an isolated pair of neutral Mn and Ge atoms, lowest electronic state found, head-on collision, by centre-of-mass energy by scalar-relativistic ωB97M-V (remark: not checked against measurements) → classical turning point at 1 eV 1.855 Å, classical turning point at 3 eV 1.728 Å, classical turning point at 10 eV 1.505 Å, classical turning point at 30 eV 1.267 Å, classical turning point at 100 eV 1.000 Å, classical turning point at 300 eV 0.768 Å
neutral He atom interacting with a neutral Li atom in vacuum, collision: head-on, energy: CM frame, electronic state: lowest found by scalar-relativistic r²SCAN (remark: not checked against measurements) → classical turning point at 1000 eV 0.0641 Å
an isolated pair of neutral Cd and I atoms, lowest electronic state found, head-on collision, by centre-of-mass energy by scalar-relativistic CCSD(T) (remark: not checked against measurements; less sure, as one determinant describes the pair poorly) → classical turning point at 300 eV 0.996 Å
neutral Mo atom interacting with a neutral Tc atom in vacuum, collision: head-on, energy: CM frame, electronic state: lowest found by scalar-relativistic r²SCAN (remark: not checked against measurements) → classical turning point at 1000 eV 0.675 Å, classical turning point at 3000 eV 0.4783 Å
an isolated pair of neutral Mn and Pd atoms, lowest electronic state found, head-on collision, by centre-of-mass energy by scalar-relativistic ωB97M-V (remark: not checked against measurements) → classical turning point at 1000 eV 0.602 Å, classical turning point at 3000 eV 0.4227 Å
neutral S atom interacting with a neutral Pb atom in vacuum, collision: head-on, energy: CM frame, electronic state: lowest found by scalar-relativistic CCSD(T) (remark: not checked against measurements; lacks spin-orbit coupling, which matters here) → classical turning point at 1 eV 1.778 Å, classical turning point at 3 eV 1.719 Å, classical turning point at 10 eV 1.585 Å, classical turning point at 30 eV 1.382 Å, classical turning point at 100 eV 1.103 Å
neutral Zn atom interacting with a second neutral Zn atom in vacuum, collision: head-on, energy: CM frame, electronic state: lowest found by scalar-relativistic PBE0 (remark: not checked against measurements) → classical turning point at 1000 eV 0.554 Å, classical turning point at 3000 eV 0.3893 Å
neutral Ne atom interacting with a neutral Ni atom in vacuum, collision: head-on, energy: CM frame, electronic state: lowest found by scalar-relativistic Hartree-Fock (remark: not checked against measurements) → classical turning point at 1000 eV 0.4084 Å, classical turning point at 3000 eV 0.2655 Å